With r2SCAN+rVV10, we obtain for RbPuGeSe3 (No. 11) a valence-band effective DOS at 300 K of 3.5e+20 cm^-3, a valence-band separation Ev1 − Ev2 within the VBM spin channel of 0.00 eV and a magnitude of the VBM offset between spin channels of 0.67 eV. With DFT (r2SCAN), we obtain for EuGaTeO6 (No. 163) a valence-band effective DOS at 300 K of 3e+20 cm^-3, a valence-band separation Ev1 − Ev2 within the VBM spin channel of 0.00 eV and a magnitude of the VBM offset between spin channels of 0.34 eV. With r2SCAN+rVV10, we obtain for Cs4NpBr7 (No. 12) a valence-band effective DOS at 300 K of 2.8e+20 cm^-3, a valence-band separation Ev1 − Ev2 within the VBM spin channel of 0.01 eV and a magnitude of the VBM offset between spin channels of 1.38 eV. Calculations on CaMgNiF6 (No. 163) with r2SCAN+U yield a valence-band effective DOS at 300 K of 3.9e+21 cm^-3, a valence-band separation Ev1 − Ev2 within the VBM spin channel of 0.00 eV and a magnitude of the VBM offset between spin channels of 0.15 eV. With DFT (r2SCAN), we obtain for La3CmO7 (No. 63) a valence-band effective DOS at 300 K of 3.1e+19 cm^-3, a valence-band separation Ev1 − Ev2 within the VBM spin channel of 0.70 eV and a magnitude of the VBM offset between spin channels of 0.77 eV. With r2SCAN+rVV10, we obtain for Rb2CuMnSe4 (Fddd) a valence-band effective DOS at 300 K of 1.6e+20 cm^-3, a valence-band separation Ev1 − Ev2 within the VBM spin channel of 0.00 eV and a magnitude of the VBM offset between spin channels of 0.17 eV. Calculations on AmB2O4Cl (P-1) with DFT (r2SCAN) yield a valence-band effective DOS at 300 K of 1.6e+21 cm^-3, a valence-band separation Ev1 − Ev2 within the VBM spin channel of 0.01 eV and a magnitude of the VBM offset between spin channels of 1.11 eV. With r2SCAN+U, we obtain for GdAg2CrO4 (No. 164) a valence-band effective DOS at 300 K of 1.4e+20 cm^-3, a valence-band separation Ev1 − Ev2 within the VBM spin channel of 0.15 eV and a magnitude of the VBM offset between spin channels of 0.24 eV.